When Al19Co8Li9 (P-31m, no. 162) (compare: mixture) is calculated with LDA, the volume in the local-density approximation is 12.12 A^3/atom and the LDA-calculated formation enthalpy ΔH_f at 0 K is -0.413 eV/atom. When C3Si (I-42d, no. 122) is calculated with r2SCAN+rVV10, the bulk modulus K is 303 GPa.